## CaCuBi intermetallic [No. 186], Te_{Bi}, 1 out of 8
HSE06 hybrid DFT results
average DOS within approximately ±0.4 eV of the Fermi level: 0.222 states/eV per atom

## Co2Pd2Ni5 intermetallic [No. 12], (100)-oriented surface, thickness t = 5.1 Å
PBEsol+DMFT results
calculated VBM–CBM gap: 0.00 eV

## MnPd2Ga [I4/mmm], (100) surface, 5.9 Å film
GGA-PBEsol results
average DOS within approximately ±0.2 eV of the Fermi level: 0.534 states/eV per atom
electron spin polarization in an energy window around EF: -16.82 %
maximum atom-resolved spin moment: 4.208 μB

## Y3AgAl3Ge2 (yttrium silver aluminum germanide) [No. 189], (10-10)-oriented surface, thickness t = 18.1 Å
HSE06 hybrid DFT results
remark: doubtful: it includes the strain energy of another functional's geometry
surface energy: 1.12 J m-2